DFT results

crystal & symmetry & system & functional & remark & result \\
\hline
alpha-tin monosulfide & No. 62 & biaxial ε∥ = +1%, (100) plane & r2SCAN & - & distance from Sn to its farthest first-shell neighbor 2.649 angstrom; (100) out-of-plane strain -0.717 % \\
Sr6SnGeNF & F-43m & - & PBEsol & - & lowest ω_opt(Γ) (< 0 if imaginary) -36.33 cm⁻¹ \\
CaNiC & No. 131 & same cell size and shape as CaNiN & SOGGA & - & total magnetic moment per atom 0.00 μB per atom \\
Fe2Co3Pt & No. 99 & - & r2SCAN+rVV10 & - & volume per atom 12.0 Å³/atom \\
IrAsS & Pca21 & - & PBEsol & without LO-TO splitting & top zone-centre optical mode 396 cm⁻¹ \\
In4TeSeS2 & No. 8 & - & r2SCAN+D3(BJ) & - & volumetric mass density 5.029 g/cc; mean NN distance 2.585 angstrom; cell parameter a 17.33 angstrom; cell length b 4.030 angstrom; c-axis length 6.943 angstrom; lattice angle β of the conventional cell 96.13 ° \\
LiMgCuSn & No. 216 & - & PBEsol & without LO-TO splitting & top zone-centre optical mode 351 cm⁻¹ \\
PtGeTe & No. 31 & - & r2SCAN & - & average DOS within approximately ±0.2 eV of the Fermi level 0.133 states/eV per atom; isotropically averaged Drude plasma energy 2.126 eV; orientation-averaged ρλ product 66.33 10⁻¹⁶ Ω m² \\
Au2N2C2SO & No. 6 & biaxial ε∥ = +1%, (001) plane & HSE06+D3 & - & cell parameter a 3.656 angstrom; volumetric mass density 5.295 g/cc; mean NN distance 1.446 angstrom; distance from sulfur to the closest atom in its first coordination shell 1.555 angstrom; distance from S to its farthest first-shell neighbor 1.555 angstrom \\
Zr3CoAu5Al3 & No. 44 & - & r2SCAN & - & volumetric mass density 11.17 g/cc; mean NN distance 2.601 angstrom; cell parameter a 4.577 angstrom; cell length b 13.86 angstrom; c-axis length 6.552 angstrom; average Co-site bond length (14 nearest neighbors) 3.013 angstrom \\
CdSiN2 & No. 122 & biaxial ε∥ = -2.4%, (001) plane & HSE06 & - & volume per atom 11.5 Å³/atom \\
zinc-blende beryllium sulfide & - & biaxial ε∥ = -1.5%, (001) plane & r2SCAN & without LO-TO splitting & top zone-centre optical mode 571 cm⁻¹ \\
BeCd3Te4 & No. 156 & - & r2SCAN & - & ΔEf -0.47 eV/atom \\
RuPdAlGa & No. 47 & same cell size and shape as RuPdZnGa & HSE06 & - & calculated bandgap energy 0.00 eV \\
AgAl2O3Br & No. 8 & - & r2SCAN & - & average Br-site bond length (2 nearest neighbors) 2.555 angstrom \\
LiAg3HfSe4 & No. 215 & - & PBEsol & - & C44 11.21 GPa; ν_VRH 0.320; longitudinal wave velocity of the polycrystalline aggregate 2.976 km s⁻¹; polycrystalline transverse sound velocity 1.531 km s⁻¹; Debye temperature (elastic) 174.2 K \\
Rb2ZrCl2Br4 & No. 12 & uniaxially strained by +2% along [010] & r2SCAN & - & average ε∞ 3.124; zero-frequency electronic refractive index (directional average) 1.768 \\
Ag5Zn & No. 47 & - & LDA & - & lowest ω_opt(Γ) (< 0 if imaginary) 40.81 cm⁻¹ \\
Y2O2BrI & P4mm & - & LDA & - & B0 41 GPa \\
Ba2InO3Br & No. 129 & - & r2SCAN+D3(BJ) & - & volume per atom 19.9 Å³/atom \\
SrGe2Br3Cl3 & No. 8 & - & rVV10 & doubtful: the cells may differ in a second way, such as a distortion that only some of them made, so their differences needn't come from the stated change & ΔEf -1.47 eV/atom \\
Cd2MnICl5 & No. 8 & - & rVV10 & - & total magnetic moment per atom 0.56 μB per atom \\
Au2CuSi & No. 123 & - & PBEsol & - & average DOS within approximately ±0.2 eV of the Fermi level 0.289 states/eV per atom; mean magnitude of the group velocity on the Fermi surface 9.434 10⁵ m/s; polycrystalline shear modulus in the Voigt-Reuss-Hill approximation 24.40 GPa; Young's modulus (Voigt–Reuss–Hill average) 69.43 GPa; C11 157.1 GPa; C12 140.7 GPa \\
NiCoGa2 & P4/mmm & - & PBEsol & - & average DOS within approximately ±0.2 eV of the Fermi level 0.512 states/eV per atom; mean magnitude of the group velocity on the Fermi surface 4.074 10⁵ m/s \\
cobalt disilicide (CoSi2) & No. 140 & - & LDA & - & average DOS within approximately ±0.4 eV of the Fermi level 0.352 states/eV per atom \\
RbSc2Cl7 & No. 65 & biaxial ε∥ = -1.5%, (001) plane & r2SCAN+D3(BJ) & - & lowest ω_opt(Γ) (< 0 if imaginary) 30.59 cm⁻¹; average ε∞ 3.517; zero-frequency electronic refractive index (directional average) 1.875 \\
Al3GaC2O2 & No. 42 & uniaxially strained by +1.6% along [010] & r2SCAN+SOC & - & strain energy Es 2.063 meV atom⁻¹; axial stress under uniaxial loading (tensile positive) 3.589 GPa \\
Mg2RuGa3 & R-3m & -1% biaxial strain in the (0001) plane & r2SCAN & - & volume per atom 16.1 Å³/atom \\
Ru3AlNi2 & No. 156 & - & LDA & - & average DOS within approximately ±0.2 eV of the Fermi level 0.812 states/eV per atom \\
vanadium tetraphosphide (VP4) & No. 15 & under biaxial strain of -2.4% in the (100) plane, other dimensions fixed & LDA & - & average DOS within approximately ±0.2 eV of the Fermi level 0.443 states/eV per atom; strain energy Es 16.94 meV atom⁻¹; average in-plane stress (tensile positive) -7.903 GPa \\
La2AsTe & No. 123 & same cell size and shape as La2AsSe & HSE06 & - & average DOS within approximately ±0.2 eV of the Fermi level 0.274 states/eV per atom; mean magnitude of the group velocity on the Fermi surface 9.343 10⁵ m/s \\
FrPbF3 & No. 161 & - & PET-MAD-S 1.6 (machine-learned potential) & doubtful & volume per atom 22.9 Å³/atom \\